Simulation summary

Task: estimate the DFT-LDA result for SnZrF6 (P2/c).
Answer: electron effective mass 1.34 m_e